Computed values

BiCu2SbS4 (001) in No. 31 | r2SCAN+rVV10 | surface energy γ 0.42 J/m²
ordered Cd0.5Zn0.5As2 (110) in No. 14 | r2SCAN meta-GGA | surface energy γ 0.40 J/m²
TaNb2Ni9 (116) in No. 139, spin-unpolarized | r2SCAN meta-GGA | surface energy γ 2.46 J/m²
Ra3Sn2Te6 (01-15) in No. 167 | r2SCAN meta-GGA | surface energy γ 0.26 J/m²